r²SCAN + Landauer transport gives Mg at the Σ = 9 (221)[1-10] symmetric tilt grain boundary in bcc Mo (substitutional at Mo site, 3.36 solute atoms/nm²) (remark: this method missed its lab check on pure metals' clean boundaries; may not be converged) a ΔRA relative to the clean boundary of 0.218 fΩ m², an areal resistance of 1.11 fΩ m², an average electron reflection coefficient of 57.1 % and an areal Landauer conductance of 0.5139 ×10¹⁵ S/m². PBEsol + Landauer transport predicts that P substitutionals on Ti sites at the (101) TB in C54 TiSi₂ (1.24 solute atoms per nm², with a the shortest axis and c the longest) (remark: the same calculation in r2SCAN missed its lab check on pure metals' clean boundaries; may not be converged) has a ΔRA relative to the clean boundary of 0.371 fΩ m², an areal resistance of 1.34 fΩ m², an average electron reflection coefficient of 46.3 % and an areal Landauer conductance of 0.3452 ×10¹⁵ S/m². r²SCAN + Landauer transport gives zinc at the symmetric [-111] tilt boundary Σ7 (321) of fcc iridium (substitutional at Ir site, 3.62 solute atoms/nm²) (remark: this method missed its lab check on pure metals' clean boundaries; may not be converged) a ΔRA relative to the clean boundary of 0.035 fΩ m², an areal resistance of 0.790 fΩ m², an average electron reflection coefficient of 61.3 % and an areal Landauer conductance of 0.7757 ×10¹⁵ S/m². LAK + Landauer transport gives H at the Σ3 (112) symmetric tilt boundary with a [1-10] tilt axis in fcc aluminum (interstitial occupancy, solute areal density of 2.56×10¹⁴ cm⁻²) (remark: the same calculation in r2SCAN missed its lab check on pure metals' clean boundaries; may not be converged) a ΔRA relative to the clean boundary of 0.061 fΩ m², an areal resistance of 0.412 fΩ m², an average electron reflection coefficient of 36.4 % and an areal Landauer conductance of 0.8821 ×10¹⁵ S/m². PBEsol + Landauer transport gives tungsten at the Σ3 (111) coherent twin boundary with a [1-10] tilt axis in fcc rhodium (substitutional at Rh site, 1.33 solute atoms/nm²) (remark: the same calculation in r2SCAN missed its lab check on pure metals' clean boundaries; may not be converged) a ΔRA relative to the clean boundary of 0.060 fΩ m², an areal resistance of 0.138 fΩ m², an average electron reflection coefficient of 23.3 % and an areal Landauer conductance of 1.687 ×10¹⁵ S/m². r²SCAN + Landauer transport predicts that the Ti_Al defect at the Σ9 (221)[1-10] symmetric tilt GB in CsCl-type NiAl (1.35 at/nm² of solute) (remark: this method missed its lab check on pure metals' clean boundaries; a lower structure may exist; may not be converged) has a ΔRA relative to the clean boundary of 0.030 fΩ m², an areal resistance of 1.15 fΩ m², an average electron reflection coefficient of 54.8 % and an areal Landauer conductance of 0.4788 ×10¹⁵ S/m². LAK + Landauer transport predicts that Ru-doped Σ7 (111) twist grain boundary in fcc Cu (substitutional at Cu site, 2.58 solute atoms/nm²) (remark: the same calculation in r2SCAN missed its lab check on pure metals' clean boundaries; the solute hardly binds there; the solute's site lies off the boundary plane; the solute changed the boundary's structure; may not be converged) has a ΔRA relative to the clean boundary of 0.442 fΩ m², an areal resistance of 0.547 fΩ m², an average electron reflection coefficient of 37.9 % and an areal Landauer conductance of 0.6928 ×10¹⁵ S/m². LAK + Landauer transport gives interstitial F at the Σ3 (112)[1-10] symmetric tilt grain boundary in L12 Al3Sc (0.61 solute atoms per nm²) (remark: the same calculation in r2SCAN missed its lab check on pure metals' clean boundaries; may not be converged) a ΔRA relative to the clean boundary of -0.020 fΩ m², an areal resistance of 1.75 fΩ m², an average electron reflection coefficient of 49.6 % and an areal Landauer conductance of 0.2830 ×10¹⁵ S/m². r²SCAN + Landauer transport gives the Ti_Ni substitutional defect at the (011) twin boundary of MnP-type NiSi (3.01 at/nm² of solute) (remark: this method missed its lab check on pure metals' clean boundaries; the functionals differ widely on the added resistance; may not be converged) a ΔRA relative to the clean boundary of -0.17 fΩ m², an areal resistance of 1.67 fΩ m², an average electron reflection coefficient of 48.5 % and an areal Landauer conductance of 0.2905 ×10¹⁵ S/m². PBEsol + Landauer transport predicts that Ni substituting for Al at the Σ5 (310)[001] symmetric tilt grain boundary in θ-CuAl2 (2.2 at/nm² of solute) (remark: the same calculation in r2SCAN missed its lab check on pure metals' clean boundaries; may include another fault beside the boundary; may not be converged) has a ΔRA relative to the clean boundary of 0.115 fΩ m², an areal resistance of 0.562 fΩ m², an average electron reflection coefficient of 34.9 % and an areal Landauer conductance of 0.6218 ×10¹⁵ S/m². PBEsol + Landauer transport predicts that Zn at the coherent Σ3 (112)[1-10] twin STGB of W (bcc) (substitutional at W site, 8.13 solute atoms/nm²) (remark: the same calculation in r2SCAN missed its lab check on pure metals' clean boundaries; may not be converged) has a ΔRA relative to the clean boundary of 0.572 fΩ m², an areal resistance of 1.54 fΩ m², an average electron reflection coefficient of 58.6 % and an areal Landauer conductance of 0.3815 ×10¹⁵ S/m². LAK + Landauer transport gives Mo substituting for Al at the Σ5 (210)[001] symmetric tilt grain boundary in CsCl-type RuAl (0.84 solute atoms per nm²) (remark: the same calculation in r2SCAN missed its lab check on pure metals' clean boundaries; the solute hardly binds there; the solute's site lies off the boundary plane; may not be converged) a ΔRA relative to the clean boundary of 0.15 fΩ m², an areal resistance of 2.10 fΩ m², an average electron reflection coefficient of 73.6 % and an areal Landauer conductance of 0.3511 ×10¹⁵ S/m². PBEsol + Landauer transport gives Mg at the (20-21)[1-210] symmetric tilt grain boundary in hcp Ru (substituting for Ru, 1.39 solute atoms per nm²) (remark: the same calculation in r2SCAN missed its lab check on pure metals' clean boundaries; may not be converged) a ΔRA relative to the clean boundary of 0.101 fΩ m², an areal resistance of 0.573 fΩ m², an average electron reflection coefficient of 46.1 % and an areal Landauer conductance of 0.8049 ×10¹⁵ S/m².